Q: What does MACE-MPA-0 (machine-learned potential) give for CdSnS₃ (space group #148)?
A: The average volume per atom is 22.7 Å³/atom.

Q: What does PET-MAD-S 1.6+D3(BJ) (machine-learned potential) give for GeHf2N4 (space group P21/m)?
A: The average volume per atom is 14.5 Å³/atom.